formula & space group & system & functional & result \\
\hline
InGa2TeSe2 & - & nanosheet, uniaxially strained in-plane by +3%, normal to a shortest lattice vector, remaining dimensions unchanged & HSE06@PBE & computed direct band gap 1.709 eV \\
Mo2O2ICl7 & P1 & pressure: 1 GPa & M06-SX & computed direct band gap 1.465 eV \\
Hg3SeTe2 & I-4m2 & pressure: 2 GPa & B3LYP & computed direct band gap 0.264 eV \\
AlAgMo2O8 & P-3m1 & same cell size and shape as ScAgMo2O8 & DD-r2SCANH & computed direct band gap 6.540 eV \\
Lu2S3 & Pnma & - & HSE06+D3(BJ) & computed direct band gap 1.449 eV; median of the energy distribution of optical transitions 6.269 eV \\
Ba2TiSnO6 & P4/mmm & +1.5% uniaxial strain along [001] & GW (G0W0@PBE) & computed direct band gap 3.397 eV \\
Be2Sn2P3Sb & C2 & on the lattice of Be2Sn2P3As & GW (G0W0@HSE06) & computed direct band gap 1.144 eV \\
Zn2SnSiP4 & I-4 & - & Hartree-Fock+SOC & computed direct band gap 7.577 eV \\
C2HgN2 & I-42d & - & HSE06+D3 & computed direct band gap 6.488 eV; directionally averaged hole effective mass (harmonic mean) 2.267 m_0 \\
Cd3Hg3SSe5 & P3m1 & - & M06-SX & computed direct band gap 0.732 eV; directionally averaged hole effective mass (harmonic mean) 0.180 m_0 \\
Hg2Mg3SSe4 & R3m & - & HSEsol & computed direct band gap 0.927 eV \\
C24H12B2N4S4 & P-1 & pressure: 1.5 GPa & rVV10 & computed direct band gap 0.575 eV \\